Computed values

wurtzite aluminum nitride, defect pair of a substitutional hafnium impurity at the aluminum site and a substitutional beryllium impurity at the aluminum site, charge -1, spin 1/2, about C1 symmetry, nucleus: Al with 4 N at 1.87 to 1.90 Å, 5.36 Å from the atom with the most spin / HSE06 / ²⁷Al quadrupolar coupling constant: 2.42 MHz / asymmetry parameter of the electric-field-gradient (EFG) tensor: 0.66 / integrated spin magnetization in the atom's Voronoi volume: 0.006 electrons / atomic s spin population ρ_s (PAW sphere): 0.002 electrons / integrated p spin density inside the atomic PAW sphere: 0.002 electrons / integrated d spin density inside the atomic PAW sphere: 0.001 electrons
short-circuited Ru(0001)/HfO2(111)/Ru(0001) capacitor with a polar Pca2_1 film, 6 cation planes thick, hcp Ru strained to fit the film, abrupt single-domain model, polarization counted from cubic fluorite, with 1/2 N added for each outermost cation at its top interface, polarized toward the top interface / r²SCAN+rVV10 (remark: not checked against measurements) / Φ_n(top interface) − Φ_n(stoichiometric top interface): 0.18 eV
theta-alumina, defect pair of an aluminum vacancy and a substitutional hafnium impurity at the aluminum site, charge 0, spin 1, on the Al site with 4 O at a mean 1.77 Å and the Al site with 4 O at a mean 1.77 Å, about Cs symmetry, nucleus: Al with 4 O at 1.74 to 1.79 Å, 1.79 Å from the atom with the most spin, mean of 2 alike / DD-PBE0 on HSE06 geometries (remark: the ground state is unsure; the isotropic part lacks core polarization) / isotropic component of the aluminum-27 hyperfine interaction: -14.2 MHz / ²⁷Al dipolar hyperfine coupling b (A_∥ = a_iso + 2b): 0.56 MHz
short-circuited Rh/PbZr0.5Ti0.5O3/Rh heterostructure (tetragonal P4mm film, all layers (001)-oriented), 16 cation planes thick, ending in (Zr,Ti)O2 below and PbO above, ordered alloy, fcc Rh strained to fit the film, single domain, polarized away from the top interface, planes counted from the interface that the polarization points away from / r²SCAN+rVV10 (remark: not checked against measurements; the electrode is strained by up to 6.0%; an interface reacted) / out-of-plane polar cation–anion displacement δ_z in cation plane 7: 0.46 angstrom / out-of-plane polar cation–anion displacement δ_z in cation plane 8: 0.35 angstrom / out-of-plane polar cation–anion displacement δ_z in cation plane 9: 0.46 angstrom / out-of-plane polar cation–anion displacement δ_z in cation plane 10: 0.35 angstrom / out-of-plane polar cation–anion displacement δ_z in cation plane 11: 0.46 angstrom / out-of-plane polar cation–anion displacement δ_z in cation plane 12: 0.34 angstrom
Ru2Al3 in I4/mmm, free-standing (101) slab, 1.86 nm thick,, 31 atomic planes thick, aluminum outermost on each side, initially 0.58 Å from the aluminum plane beneath, conduction along [1-1-1] at 300 K / PBEsol on rescaled r²SCAN geometries (remark: not checked against measurements) / ballistic-limit G/W (chemical potential shift Δμ = -0.2 eV): 6.10 G₀/nm / ballistic-limit G/W (chemical potential shift Δμ = -0.1 eV): 7.24 G₀/nm / ballistic-limit G/W (chemical potential shift Δμ = +0.1 eV): 5.97 G₀/nm / ballistic-limit G/W (chemical potential shift Δμ = +0.2 eV): 5.05 G₀/nm
4H-silicon carbide, substitutional tantalum impurity at the silicon site, 4H polytype, charge -1, spin 1, on the quasi-cubic site of Si, about C3v symmetry, nucleus: C with 3 Si at 1.86 Å and 1 Ta at 2.21 Å, 2.21 Å from the atom with the most spin / r²SCAN on HSE06 geometries (remark: in a test radical the isotropic part was over 25% off the all-electron value) / ¹³C Fermi contact term a: -9.14 MHz / ¹³C anisotropic hyperfine parameter b (A∥ = a + 2b): -0.06 MHz
ZnF2(110) surface, ligand transfer F* + BBr3 → Br* + BFBr2, which hands Br to a top Zn atom (originally bonded to 5 F), lateral cell area of 1.65 nm² / HSE06-D3(BJ)//r²SCAN+rVV10 (remark: r2SCAN+rVV10 missed its lab check on barriers; a higher saddle may lie on the way; a lower path may exist) / intrinsic activation energy (relative to the adsorbed reactant): 0.41 eV / energy of the transition state relative to the isolated reactants: -1.14 eV / energy barrier of the back reaction from the adsorbed products: 0.11 eV
vacant O site near the boundary between non-crystalline ZrO2 and non-crystalline Al2O3, distance from interface 1 into the amorphous ZrO2: 5.4 Å / TASK (remark: one site in one model; shallow levels aren't counted; a lower structure may be missing) / equilibrium charge state for E_F = E_VBM of a-ZrO2: 2 e / q(E_F = E_CBM), a-ZrO2: 0.00 e
amorphous Ga-Zn-O with Ga:Zn = 1:2, O atom (bonded to 1 Ga and 3 Zn; 1.97 Å from the defect) at an O vacancy (charge +2; the missing O was bonded to 1 Ga and 3 Zn; nearest metals Ga at 2.1 Å, Zn at 2.3 Å, Zn at 2.4 Å, Zn at 2.5 Å and Zn at 3.2 Å) / r2SCAN (remark: such values missed their lab check; a learned potential made the glass) / ¹⁷O quadrupole coupling constant (C_Q): -4.05 MHz / EFG tensor asymmetry: 0.63
surface reaction Rh(cyclo[C(CHCH3)CHCHCHCH])_ads → Rh_ads + cyclo[C(CHCH3)CHCHCHCH]_ads on Rh(100) / harmonic transition-state theory on r²SCAN+rVV10//rev-vdW-DF2 (remark: the same calculation in rev-vdW-DF2 missed its lab check on barriers; an adsorbate's ring lies on the surface, and has nearly left its metal; DFT didn't follow the whole path) / log10(k_1/s⁻¹), forward step, T = 200 °C: 6.2 / log10(k_1/s⁻¹), forward step, T = 300 °C: 7.3 / log10(k_1/s⁻¹), forward step, T = 400 °C: 8.1
cyclo-CCH2CH2CHCHCH2CH2CH adsorption structure on Ir(100) / rev-vdW-DF2 (remark: some starts fell apart, so it may be short-lived) / net Bader charge of the adsorbate: -0.27 e / ΔΦ_ads at an area of 1.19 nm² per adsorbate: -1.26 eV / highest-frequency harmonic mode of the adsorbate: 2993 cm^-1
orthorhombic antipolar HfO2 (space group No. 61, Pbca) containing gadolinium on 6.25% of its cation sites and charge-balancing oxygen vacancies on 1.56% of its O sites, in-plane cell vectors of the polar phase's (001) plane scaled by 0% biaxial strain, own orientation of lowest energy, one special quasi-random Hf30Gd2O63 cell / r²SCAN+rVV10 (remark: not checked against measurements) / shortest cell edge in the pseudocubic setting: 5.036 angstrom / second-longest pseudocubic lattice parameter: 5.068 angstrom / longest edge of the pseudocubic cell: 5.251 angstrom
gaseous NiS, name: nickel monosulfide / G0W0@ωB97X-D3(BJ)//ωB97X-D3(BJ) (remark: not checked against measurements) / IE of occupied level 1, numbered from the top with degenerate levels merged: 8.9 eV / IE of occupied level 2, numbered from the top with degenerate levels merged: 9.0 eV / IE of occupied level 3, numbered from the top with degenerate levels merged: 9.1 eV / IE of occupied level 4, numbered from the top with degenerate levels merged: 9.2 eV / IE of occupied level 5, numbered from the top with degenerate levels merged: 9.3 eV / IE of occupied level 6, numbered from the top with degenerate levels merged: 9.4 eV
clean InP(110) surface, etch step *InF + F2(g) → *InF-F + F (on 1 P), where F is shared with In (F2 splitting its F-F bond; once the site has reacted with 1 F2), lateral cell area of 1.47 nm² / r²SCAN+rVV10 (remark: the saddle covers only a later part of the step) / ZPE(TS) − ZPE(IS), with IS the start of the reaction path: 0.00 eV / ΔZPE of the transition state relative to the separated reactants: 0.04 eV
m-hafnium oxide, defect pair of a substitutional zirconium impurity at the hafnium site and a substitutional titanium impurity at the hafnium site, charge -1, spin 1/2, about C1 symmetry, nucleus: Hf with 7 O at 2.07 to 2.26 Å, 3.41 Å from the atom with the most spin / HSE06 (remark: hardly checked against measurements for such a metal; the isotropic part lacks core polarization) / ¹⁷⁷Hf principal hyperfine coupling constant (smallest in magnitude): 4.70 MHz / ¹⁷⁷Hf principal hyperfine coupling constant (middle by magnitude): 5.04 MHz / ¹⁷⁷Hf A-tensor eigenvalue of largest magnitude: 5.17 MHz
the aqueous conversion of [Hg(C3H3O4)(H2O)4]⁺ (distorted trigonal bipyramidal, singlet, ligand bound by 1 carboxyl O, protonated at carboxyl O) to [Hg(C3H3O4)(H2O)3]⁺ (tetrahedral, singlet, ligand bound by 1 carboxyl O, protonated at carboxyl O), balanced by liquid water; ligand, in any protonation state: malonate / ωB97M-V/SMD//B3LYP-D4 with no outer waters (remark: not checked against measurements) / Gibbs energy change under standard-state conditions at 25 °C: 3.3 kJ/mol
baddeleyite (zirconia), defect pair of a substitutional chlorine impurity at the oxygen site and a substitutional calcium impurity at the zirconium site, charge -2, spin 1/2, on the O site with 3 Zr at a mean 2.09 Å, about C1 symmetry, nucleus: Zr with 6 O at 2.05 to 2.29 Å and 1 Cl at 2.47 Å, with the most spin / HSE06 (remark: hardly checked against measurements for such a metal; much of the isotropic part may be the PAW potential's error; the isotropic part is numerically unsure by about 3 MHz; the orbital term is left out, and may be large; the isotropic part lacks core polarization) / isotropic hyperfine parameter a for zirconium-91: 55.7 MHz
bare GaAs(110) surface, reaction AsH3(g) → AsH2* + H* (dissociative adsorption; AsH2 goes to the Ga atom and H to the N atom) at two bonded surface atoms (bare Ga and bare N), 1.35 nm² slab cell / RPBE//r²SCAN+rVV10 (remark: not checked against measurements) / E_ads before reaction (negative = bound): -0.08 eV / energy change on going from the separated reactants to the product: -1.20 eV
rhenium at the coincidence-lattice interface between Ru(0001) and the O-terminated (0001) face of α-quartz SiO2, substituting for Ru 0.7 Å from the interface plane, one solute atom per 0.82 nm², matched at 13:4 surface cells, rotated by 13.9°, SiO2 strained by -0.9% and -0.9% / r2SCAN (remark: not checked against measurements; an idealized interface, with no sites tried inside the SiO2) / energy change on moving the solute from a substitutional site in bulk Ru to the segregation site: -0.25 eV
Q³ α-cristobalite SiO2(101) surface (4.9 SiOH nm⁻²), loss peak (mostly the O-H stretch of weakly hydrogen-bonded OH bonded to Si; the lower in wavenumber of 2 such) in the infrared difference spectrum (after less before, reacting groups only, field normal to the surface, 20 cm-1 line width) of the step O-H* + HfCp2Cl2 → O-Hf(C5H5)2Cl* + HCl, lateral cell size 1.6 nm² / r²SCAN+rVV10 (remark: such values missed their lab check in r2SCAN+rVV10; the product may have lower forms) / wave number (harmonic): 3697 cm^-1
β-gallium oxide, defect pair of a gallium vacancy and a substitutional sulfur impurity at the oxygen site, charge 0, spin 1/2, on the Ga site with 4 O at a mean 1.84 Å and the O site with 3 Ga at a mean 1.87 Å, about C1 symmetry, nucleus: O with 3 Ga at 1.83 to 1.99 Å, 3.14 Å from the atom with the most spin / r²SCAN on HSE06 geometries (remark: a lower, rearranged state exists) / ¹⁷O quadrupole coupling constant: 5.06 MHz / integrated spin magnetization in the atom's Voronoi volume: 0.025 electrons
oxygen vacancy (V_O) close to the interface of arsenic-terminated In0.5Ga0.5As(001) with Al2O3, interface 1 (upper In0.5Ga0.5As(001), As-terminated, against Al2O3) + 5.2 Å into a-Al2O3, site with 3 bonded Al / TASK (remark: one site in one model; shallow levels aren't counted; a lower structure may be missing) / stable charge state at the VBM of In0.5Ga0.5As: 2 e
diamond cubic silicon in Fd-3m, defect pair of gold on a lattice site and aluminum on a lattice site, charge 0, spin 1, about C3v symmetry, nucleus: Si with 3 Si at 2.34 to 2.36 Å and 1 Au at 2.42 Å, 2.42 Å from the atom with the most spin, mean of 3 alike / r²SCAN on HSE06 geometries (remark: the ground state is unsure; the isotropic part lacks core polarization) / isotropic ²⁹Si hyperfine parameter A_iso: -36.2 MHz / b(²⁹Si) (A∥ = a + 2b): -13.5 MHz
TiN(111) with a complete O layer at the next N layer's sites and H on 1/3 of the O, reaction O-H* + Si2Cl6 → O-Si(SiCl3)Cl2* + HCl (first ligand exchange; SiCl3 = trichlorosilyl), 0.93 nm² slab cell / transition-state theory on rev-vdW-DF2//r²SCAN+rVV10 (remark: r2SCAN+rVV10 missed its lab check on barriers) / log10 of the gas-surface reaction rate in s⁻¹ per free site at a reactant gas pressure of 1 Torr and 100 °C: -6.1 / log10 of the gas-surface reaction rate in s⁻¹ per free site at a reactant gas pressure of 1 Torr and 200 °C: -5.0 / log10 of the gas-surface reaction rate in s⁻¹ per free site at a reactant gas pressure of 1 Torr and 300 °C: -4.2 / log10 of the gas-surface reaction rate in s⁻¹ per free site at a reactant gas pressure of 1 Torr and 400 °C: -3.6 / common logarithm of the rate constant in s⁻¹ for the adsorbed reactant to cross the barrier at 100 °C: -1.0 / common logarithm of the rate constant in s⁻¹ for the adsorbed reactant to cross the barrier at 200 °C: 1.6